Relaxed structures from a DFT study of SiH2CH3 adsorbed on Co/Si-terminated CoSi(100) precovered with 1.9 (Cp) per nm²

They can include metastable forms and reference structures, such as a clean host or a free molecule. Learned potentials proposed many of the starting structures, and made any amorphous part.

A slab (C16Co64H20Si65), relaxed in rev-vdW-DF2 with the first 64 atoms held:
165
Lattice="12.4992 0 0 0 12.4992 0 0 0 25" pbc="T T F"
Co 0 2.219 6
Co 6.25 2.219 6
Co 3.125 5.344 6
Co 9.374 5.344 6
Co 0 8.469 6
Co 6.25 8.469 6
Co 3.125 11.594 6
Co 9.374 11.594 6
Si 0.983 0 6.055
Si 7.232 0 6.055
Si 4.107 3.125 6.055
Si 10.357 3.125 6.055
Si 0.983 6.25 6.055
Si 7.232 6.25 6.055
Si 4.107 9.374 6.055
Si 10.357 9.374 6.055
Si 4.687 0.58 6.874
Si 10.937 0.58 6.874
Co 2.468 1.562 6.929
Co 8.718 1.562 6.929
Si 1.562 3.704 6.874
Si 7.812 3.704 6.874
Co 5.593 4.687 6.929
Co 11.842 4.687 6.929
Si 4.687 6.829 6.874
Si 10.937 6.829 6.874
Co 2.468 7.812 6.929
Co 8.718 7.812 6.929
Si 1.562 9.954 6.874
Si 7.812 9.954 6.874
Co 5.593 10.937 6.929
Co 11.842 10.937 6.929
Co 4.687 2.468 8.21
Co 10.937 2.468 8.21
Co 1.562 5.593 8.21
Co 7.812 5.593 8.21
Co 4.687 8.718 8.21
Co 10.937 8.718 8.21
Co 1.562 11.842 8.21
Co 7.812 11.842 8.21
Si 0.58 1.562 8.264
Si 6.829 1.562 8.264
Si 3.704 4.687 8.264
Si 9.954 4.687 8.264
Si 0.58 7.812 8.264
Si 6.829 7.812 8.264
Si 3.704 10.937 8.264
Si 9.954 10.937 8.264
Co 5.344 0 9.139
Co 11.594 0 9.139
Si 3.125 0.983 9.084
Si 9.374 0.983 9.084
Co 2.219 3.125 9.139
Co 8.469 3.125 9.139
Si 0 4.107 9.084
Si 6.25 4.107 9.084
Co 5.344 6.25 9.139
Co 11.594 6.25 9.139
Si 3.125 7.232 9.084
Si 9.374 7.232 9.084
Co 2.219 9.374 9.139
Co 8.469 9.374 9.139
Si 0 10.357 9.084
Si 6.25 10.357 9.084
Co 0.022 2.229 10.425
Co 6.253 2.225 10.419
Co 3.149 5.341 10.418
Co 9.392 5.348 10.414
Co 0.01 8.464 10.417
Co 6.264 8.47 10.424
Co 3.135 11.602 10.417
Co 9.372 11.586 10.438
Si 0.989 0.006 10.494
Si 4.107 3.122 10.498
Si 10.365 3.126 10.489
Si 0.987 6.254 10.474
Si 7.231 6.255 10.489
Si 4.101 9.364 10.486
Si 10.354 9.364 10.496
Si 7.23 12.491 10.509
Si 4.694 0.553 11.32
Si 10.953 0.569 11.301
Co 8.747 1.521 11.311
Si 1.599 3.687 11.311
Si 7.832 3.7 11.279
Co 11.849 4.693 11.324
Si 4.697 6.787 11.341
Si 10.947 6.808 11.341
Co 2.462 7.781 11.315
Co 8.721 7.776 11.316
Si 1.56 9.95 11.28
Si 7.82 9.962 11.286
Co 5.595 10.922 11.317
Co 11.853 10.912 11.302
Co 2.487 1.538 11.367
Co 5.609 4.675 11.352
Co 4.684 2.44 12.605
Co 11.009 2.495 12.606
Co 1.615 5.609 12.568
Co 7.872 5.604 12.595
Co 4.675 8.668 12.57
Co 10.948 8.696 12.596
Co 1.618 11.856 12.594
Si 6.816 1.606 12.726
Co 7.898 11.9 12.719
Si 0.631 1.544 12.818
Si 3.709 4.658 12.823
Si 9.983 4.691 12.829
Si 6.828 7.739 12.855
Si 0.582 7.772 12.857
Si 3.743 10.912 12.873
Si 10.016 10.898 12.877
Co 2.186 9.351 13.348
Co 8.419 9.353 13.349
Co 8.481 3.07 13.357
Si 0.121 4.043 13.416
Si 6.287 10.191 13.379
Si 0.081 10.297 13.442
Co 11.617 12.447 13.404
Si 9.522 0.944 13.467
Co 2.219 3.063 13.549
Si 6.375 4.016 13.466
Co 5.445 12.381 13.487
Si 3.23 0.842 13.642
Co 5.381 6.083 13.567
Co 11.656 6.098 13.563
Si 3.135 7.203 13.568
Si 9.403 7.215 13.578
Si 7.212 12.413 14.923
H 5.468 0.003 15.049
C 10.668 5.931 15.428
C 4.395 5.97 15.446
H 7.488 1.279 15.521
C 2.895 2.448 15.473
C 2.779 0.951 15.574
H 3.845 2.952 15.641
H 4.202 4.918 15.645
H 10.461 4.876 15.609
C 3.309 6.998 15.561
C 9.591 6.971 15.565
C 1.609 3.008 15.685
C 5.632 6.626 15.676
C 11.914 6.575 15.662
H 0.34 6.054 15.903
H 6.562 6.112 15.914
C 1.377 0.723 15.961
C 0.703 1.908 16.018
H 1.439 4.043 15.984
H 2.346 6.715 15.999
H 8.633 6.684 16.014
C 3.994 8.207 16.041
H 7.679 10.191 16.043
H 3.552 0.408 16.131
C 11.641 7.945 16.066
C 5.344 7.997 16.058
C 10.293 8.165 16.062
H 0.945 12.234 16.113
H 12.137 2.026 16.222
H 3.492 9.157 16.231
H 6.099 8.741 16.307
H 12.407 8.682 16.305
H 9.805 9.117 16.269
C 7.735 11.252 16.323
H 8.777 11.486 16.593
H 7.107 11.423 17.212

A slab (C16Co64H20Si65), relaxed in rev-vdW-DF2 with the first 64 atoms held:
165
Lattice="12.4992 0 0 0 12.4992 0 0 0 25" pbc="T T F"
Co 0 2.219 6
Co 6.25 2.219 6
Co 3.125 5.344 6
Co 9.374 5.344 6
Co 0 8.469 6
Co 6.25 8.469 6
Co 3.125 11.594 6
Co 9.374 11.594 6
Si 0.983 0 6.055
Si 7.232 0 6.055
Si 4.107 3.125 6.055
Si 10.357 3.125 6.055
Si 0.983 6.25 6.055
Si 7.232 6.25 6.055
Si 4.107 9.374 6.055
Si 10.357 9.374 6.055
Si 4.687 0.58 6.874
Si 10.937 0.58 6.874
Co 2.468 1.562 6.929
Co 8.718 1.562 6.929
Si 1.562 3.704 6.874
Si 7.812 3.704 6.874
Co 5.593 4.687 6.929
Co 11.842 4.687 6.929
Si 4.687 6.829 6.874
Si 10.937 6.829 6.874
Co 2.468 7.812 6.929
Co 8.718 7.812 6.929
Si 1.562 9.954 6.874
Si 7.812 9.954 6.874
Co 5.593 10.937 6.929
Co 11.842 10.937 6.929
Co 4.687 2.468 8.21
Co 10.937 2.468 8.21
Co 1.562 5.593 8.21
Co 7.812 5.593 8.21
Co 4.687 8.718 8.21
Co 10.937 8.718 8.21
Co 1.562 11.842 8.21
Co 7.812 11.842 8.21
Si 0.58 1.562 8.264
Si 6.829 1.562 8.264
Si 3.704 4.687 8.264
Si 9.954 4.687 8.264
Si 0.58 7.812 8.264
Si 6.829 7.812 8.264
Si 3.704 10.937 8.264
Si 9.954 10.937 8.264
Co 5.344 0 9.139
Co 11.594 0 9.139
Si 3.125 0.983 9.084
Si 9.374 0.983 9.084
Co 2.219 3.125 9.139
Co 8.469 3.125 9.139
Si 0 4.107 9.084
Si 6.25 4.107 9.084
Co 5.344 6.25 9.139
Co 11.594 6.25 9.139
Si 3.125 7.232 9.084
Si 9.374 7.232 9.084
Co 2.219 9.374 9.139
Co 8.469 9.374 9.139
Si 0 10.357 9.084
Si 6.25 10.357 9.084
Co 6.269 2.225 10.424
Co 12.492 2.225 10.44
Co 9.397 5.339 10.425
Co 3.147 5.351 10.416
Co 0.007 8.479 10.423
Co 6.257 8.467 10.419
Co 3.139 11.588 10.41
Co 9.386 11.591 10.418
Si 7.227 0.002 10.479
Si 4.115 3.122 10.486
Si 10.361 3.128 10.511
Si 7.235 6.249 10.492
Si 0.981 6.262 10.489
Si 4.104 9.362 10.492
Si 10.355 9.373 10.502
Si 0.986 12.497 10.484
Si 4.702 0.545 11.34
Si 10.946 0.598 11.299
Co 2.494 1.526 11.291
Co 8.745 1.54 11.279
Si 1.577 3.71 11.27
Si 7.824 3.689 11.294
Co 5.609 4.678 11.342
Si 4.702 6.8 11.35
Co 2.469 7.784 11.319
Co 8.724 7.766 11.321
Si 7.815 9.934 11.278
Si 1.557 9.952 11.283
Co 5.589 10.921 11.335
Co 11.853 4.675 11.363
Si 10.951 6.802 11.351
Co 11.833 10.959 11.351
Co 4.7 2.441 12.577
Co 1.633 5.627 12.587
Co 7.876 5.587 12.599
Co 4.691 8.688 12.59
Co 10.947 8.7 12.6
Co 7.836 11.845 12.582
Co 1.616 11.869 12.595
Si 0.658 1.519 12.766
Co 10.993 2.447 12.78
Si 3.744 4.685 12.831
Si 9.983 4.675 12.848
Si 3.723 10.924 12.829
Si 6.819 1.519 12.864
Si 0.582 7.782 12.862
Si 6.831 7.757 12.86
Si 9.989 10.893 12.884
Co 2.227 3.094 13.324
Co 8.439 9.336 13.343
Si 9.353 0.876 13.363
Co 8.463 3.04 13.389
Co 2.178 9.364 13.353
Si 6.336 10.238 13.441
Si 0.153 4.044 13.463
Si 6.361 3.99 13.455
Si 0.076 10.309 13.463
Co 5.393 12.343 13.548
Co 11.583 12.458 13.53
Si 3.173 0.95 13.576
Co 5.411 6.085 13.564
Co 11.652 6.103 13.565
Si 3.151 7.226 13.584
Si 9.411 7.209 13.582
Si 11.385 1.681 15.002
H 11.707 12.456 15.099
C 4.432 5.92 15.431
C 10.677 5.944 15.439
C 4.449 12.195 15.44
C 3.323 0.68 15.571
H 4.252 4.861 15.611
H 10.483 4.888 15.626
C 3.336 6.937 15.568
C 9.59 6.972 15.571
H 4.302 11.131 15.622
C 5.661 0.403 15.665
H 0.161 2.164 15.657
C 5.663 6.588 15.669
C 11.915 6.6 15.673
H 0.346 6.084 15.905
H 6.6 6.081 15.898
H 6.624 12.436 15.873
H 2.355 0.353 15.968
H 2.377 6.63 15.998
H 8.631 6.679 16.011
C 5.319 1.756 16.069
C 3.958 1.903 16.072
C 5.363 7.949 16.084
C 11.628 7.968 16.071
C 4.009 8.139 16.082
C 10.278 8.175 16.064
H 9.131 1.422 16.155
H 6.047 2.529 16.315
H 3.407 2.818 16.297
H 6.114 8.697 16.337
H 12.387 8.714 16.308
H 3.488 9.071 16.308
H 9.776 9.124 16.259
C 10.112 1.856 16.398
H 9.96 2.918 16.646
H 10.507 1.355 17.297

A slab (C16Co64H20Si65), relaxed in rev-vdW-DF2 with the first 64 atoms held:
165
Lattice="12.4992 0 0 0 12.4992 0 0 0 25" pbc="T T F"
Co 0 2.219 6
Co 6.25 2.219 6
Co 3.125 5.344 6
Co 9.374 5.344 6
Co 0 8.469 6
Co 6.25 8.469 6
Co 3.125 11.594 6
Co 9.374 11.594 6
Si 0.983 0 6.055
Si 7.232 0 6.055
Si 4.107 3.125 6.055
Si 10.357 3.125 6.055
Si 0.983 6.25 6.055
Si 7.232 6.25 6.055
Si 4.107 9.374 6.055
Si 10.357 9.374 6.055
Si 4.687 0.58 6.874
Si 10.937 0.58 6.874
Co 2.468 1.562 6.929
Co 8.718 1.562 6.929
Si 1.562 3.704 6.874
Si 7.812 3.704 6.874
Co 5.593 4.687 6.929
Co 11.842 4.687 6.929
Si 4.687 6.829 6.874
Si 10.937 6.829 6.874
Co 2.468 7.812 6.929
Co 8.718 7.812 6.929
Si 1.562 9.954 6.874
Si 7.812 9.954 6.874
Co 5.593 10.937 6.929
Co 11.842 10.937 6.929
Co 4.687 2.468 8.21
Co 10.937 2.468 8.21
Co 1.562 5.593 8.21
Co 7.812 5.593 8.21
Co 4.687 8.718 8.21
Co 10.937 8.718 8.21
Co 1.562 11.842 8.21
Co 7.812 11.842 8.21
Si 0.58 1.562 8.264
Si 6.829 1.562 8.264
Si 3.704 4.687 8.264
Si 9.954 4.687 8.264
Si 0.58 7.812 8.264
Si 6.829 7.812 8.264
Si 3.704 10.937 8.264
Si 9.954 10.937 8.264
Co 5.344 0 9.139
Co 11.594 0 9.139
Si 3.125 0.983 9.084
Si 9.374 0.983 9.084
Co 2.219 3.125 9.139
Co 8.469 3.125 9.139
Si 0 4.107 9.084
Si 6.25 4.107 9.084
Co 5.344 6.25 9.139
Co 11.594 6.25 9.139
Si 3.125 7.232 9.084
Si 9.374 7.232 9.084
Co 2.219 9.374 9.139
Co 8.469 9.374 9.139
Si 0 10.357 9.084
Si 6.25 10.357 9.084
Co 0.021 2.23 10.425
Co 6.262 2.227 10.423
Co 3.136 5.337 10.414
Co 9.393 5.344 10.412
Co 0.013 8.48 10.427
Co 6.27 8.48 10.424
Co 3.135 11.591 10.412
Co 9.376 11.587 10.438
Si 4.108 3.13 10.485
Si 10.367 3.13 10.487
Si 0.973 6.235 10.495
Si 7.229 6.247 10.49
Si 4.108 9.378 10.483
Si 10.363 9.378 10.496
Si 0.979 12.486 10.497
Si 7.235 12.483 10.514
Si 4.699 0.555 11.312
Si 10.973 0.561 11.329
Co 2.483 1.512 11.303
Co 8.742 1.518 11.306
Si 1.573 3.674 11.305
Si 7.831 3.699 11.279
Si 4.709 6.8 11.316
Si 10.955 6.818 11.331
Co 2.471 7.766 11.292
Co 8.724 7.787 11.286
Si 1.575 9.93 11.298
Si 7.828 9.962 11.305
Co 5.605 10.931 11.331
Co 5.604 4.666 11.367
Co 11.852 4.674 11.372
Co 11.861 10.92 11.37
Co 4.72 2.465 12.572
Co 11.003 2.493 12.58
Co 1.589 5.567 12.6
Co 7.845 5.586 12.593
Co 4.716 8.715 12.569
Co 10.972 8.74 12.601
Co 1.609 11.819 12.603
Si 6.826 1.624 12.739
Si 3.728 4.657 12.817
Si 9.984 4.684 12.823
Si 10.008 10.9 12.831
Co 7.902 11.893 12.756
Si 0.607 1.536 12.86
Si 0.589 7.787 12.858
Si 6.856 7.753 12.859
Si 3.743 10.916 12.883
Co 8.514 3.067 13.34
Si 3.228 0.911 13.447
Si 9.505 0.965 13.44
Co 2.27 3.026 13.378
Si 3.192 7.164 13.415
Si 9.431 7.211 13.427
Co 2.266 9.281 13.363
Co 8.439 9.327 13.398
Si 6.31 10.216 13.405
Co 5.332 6.186 13.519
Co 11.576 6.199 13.534
Co 5.409 12.406 13.518
Co 11.607 12.434 13.528
Si 0.136 3.995 13.615
Si 6.38 4.011 13.604
Si 0.144 10.243 13.614
Si 7.161 12.399 14.965
H 5.411 0.088 15.078
C 11.307 5.272 15.446
C 11.357 11.502 15.445
H 7.501 1.259 15.55
C 5.083 5.305 15.454
C 6.027 4.158 15.602
C 12.305 4.173 15.613
H 10.237 5.106 15.567
H 4.008 5.193 15.59
C 12.372 10.419 15.614
H 10.293 11.312 15.571
C 12.007 0.241 15.678
C 5.817 6.496 15.684
C 11.976 6.498 15.687
H 11.489 1.178 15.877
H 11.472 7.443 15.879
H 5.378 7.479 15.856
H 5.668 3.187 15.96
H 11.983 3.206 16.012
H 12.067 9.453 16.029
C 1.004 4.832 16.145
C 7.259 4.752 16.13
C 7.152 6.117 16.116
C 0.828 6.188 16.131
H 7.509 10.17 16.136
C 1.068 11.101 16.124
C 0.867 12.453 16.109
H 1.612 0.713 16.35
H 2.013 10.598 16.337
H 8.157 4.176 16.359
H 1.93 4.305 16.381
H 7.943 6.824 16.366
H 1.58 6.935 16.387
C 7.534 11.234 16.413
H 8.523 11.467 16.838
H 6.787 11.413 17.204
